Crystal	Space group	Functional	Result
SrV2O6	Pnma	DFT (r2SCAN)	elongation ratio of the Wulff shape 1.09; flatness of the crystal's equilibrium form 1.01; area fraction of the dominant facet family in the Wulff shape 28 %; weighted surface energy of the Wulff shape 0.60 J m-2; E_form (5 nm NP) -2.759 eV atom⁻¹; particle sphericity from the Wulff construction 0.91
BiTaO4	Pnna	DFT (r2SCAN)	elongation ratio of the Wulff shape 1.12; flatness of the crystal's equilibrium form 1.06; area fraction of the dominant facet family in the Wulff shape 30 %; weighted surface energy of the Wulff shape 0.87 J m-2; E_form (5 nm NP) -2.327 eV atom⁻¹; particle sphericity from the Wulff construction 0.91
Sc₃As₂S	Immm	r2SCAN+rVV10	elongation ratio of the Wulff shape 1.01; flatness of the crystal's equilibrium form 1; weighted surface energy of the Wulff shape 0.87 J m-2; E_form (5 nm NP) -1.666 eV atom⁻¹; particle sphericity from the Wulff construction 0.81
CsBe₂ScAl₆V₂O₁₈	R-3m	DFT (r2SCAN)	elongation ratio of the Wulff shape 1; flatness of the crystal's equilibrium form 5.22; area fraction of the dominant facet family in the Wulff shape 73 %; weighted surface energy of the Wulff shape 0.46 J m-2; E_form (5 nm NP) -3.007 eV atom⁻¹
CaIrO₃	Cmcm	DFT (r2SCAN)	elongation ratio of the Wulff shape 1.12; flatness of the crystal's equilibrium form 1.1; weighted surface energy of the Wulff shape 1.38 J m-2; E_form (5 nm NP) -1.767 eV atom⁻¹
Li₂CoN	P2₁/c	DFT (r2SCAN)	elongation ratio of the Wulff shape 1.47; flatness of the crystal's equilibrium form 1.4; area fraction of the dominant facet family in the Wulff shape 33 %; weighted surface energy of the Wulff shape 0.98 J m-2; E_form (5 nm NP) -0.281 eV atom⁻¹; particle sphericity from the Wulff construction 0.88
CsSr3Nb8O16	Pm	DFT (r2SCAN)	elongation ratio of the Wulff shape 1.02; flatness of the crystal's equilibrium form 2.36; area fraction of the dominant facet family in the Wulff shape 53 %; weighted surface energy of the Wulff shape 0.94 J m-2; E_form (5 nm NP) -2.657 eV atom⁻¹; particle sphericity from the Wulff construction 0.79
Ba₃Ag₄Bi₄	Immm	r2SCAN+rVV10	elongation ratio of the Wulff shape 1.05; flatness of the crystal's equilibrium form 1.23; area fraction of the dominant facet family in the Wulff shape 28 %; weighted surface energy of the Wulff shape 0.67 J m-2; E_form (5 nm NP) -0.480 eV atom⁻¹; particle sphericity from the Wulff construction 0.95
Cu2HgSnSeS3	Cm	r2SCAN+rVV10	elongation ratio of the Wulff shape 1; flatness of the crystal's equilibrium form 1.16; weighted surface energy of the Wulff shape 0.54 J m-2; E_form (5 nm NP) -0.278 eV atom⁻¹; particle sphericity from the Wulff construction 0.95
4Hb-TaS₂	-	r2SCAN+rVV10	elongation ratio of the Wulff shape 1; flatness of the crystal's equilibrium form 3.33; area fraction of the dominant facet family in the Wulff shape 58 %; weighted surface energy of the Wulff shape 0.43 J m-2; E_form (5 nm NP) -1.120 eV atom⁻¹; particle sphericity from the Wulff construction 0.73
Cu₂HgSnTe₂Se₂	C2	r2SCAN+rVV10	elongation ratio of the Wulff shape 1.02; flatness of the crystal's equilibrium form 1.11; weighted surface energy of the Wulff shape 0.47 J m-2; E_form (5 nm NP) -0.135 eV atom⁻¹; particle sphericity from the Wulff construction 0.95
HgZn₃Si₂₁P₃	P-3m1	r2SCAN+rVV10	elongation ratio of the Wulff shape 1; flatness of the crystal's equilibrium form 5.13; area fraction of the dominant facet family in the Wulff shape 73 %; weighted surface energy of the Wulff shape 0.58 J m-2; E_form (5 nm NP) 0.099 eV atom⁻¹